DFT results

PBE gives Ga3P2As (space group Cc) (-2% biaxial strain in the (001) plane) a directionally averaged hole effective mass (harmonic mean) of 0.166 m0, a strain energy of 9.800 meV per atom and a ⟨σ<sub>∥</sub>⟩ (tension positive) of -3.654 GPa.

LDA predicts that BaSrZr2O6 (space group Fm-3m) (remark: doubtful) has a directionally averaged hole effective mass (harmonic mean) of 1.198 m0.

LDA predicts that TiSi3O8 (space group C2/m) (on the lattice of GeSi3O8) has a directionally averaged hole effective mass (harmonic mean) of 1.406 m0.

As measured, unstrained SiC (4H, P63mc) has a hole mass of 1 m_e (300 K). GFN1-xTB (tight binding) gives 4H-silicon carbide (space group No. 186) (under biaxial strain of -0.5% in the (10-10) plane) a directionally averaged hole effective mass (harmonic mean) of 0.892 m0, a strain energy of 0.812 meV per atom and a ⟨σ<sub>∥</sub>⟩ (tension positive) of -2.305 GPa.

PBEsol gives ordered Cd<sub>0.5</sub>Zn<sub>0.5</sub>Se (space group No. 115) a directionally averaged hole effective mass (harmonic mean) of 0.167 m0.

LDA gives ordered In<sub>0.5</sub>Al<sub>0.5</sub>P<sub>0.5</sub>As<sub>0.5</sub> (space group No. 160) (under biaxial strain of -1% in the (0001) plane) a directionally averaged hole effective mass (harmonic mean) of 0.157 m0, a strain energy of 2.234 meV per atom and a ⟨σ<sub>∥</sub>⟩ (tension positive) of -1.542 GPa.

LAK predicts that ScInN2 (space group P4/mmm) (-0.5% uniaxial strain along [110]) (remark: doubtful) has a directionally averaged hole effective mass (harmonic mean) of 0.553 m0.

LAK gives inverse spinel magnesium orthostannate (space group No. 74) (+3% shear, axes [010] and [001]) (remark: doubtful) a directionally averaged hole effective mass (harmonic mean) of 2.384 m0.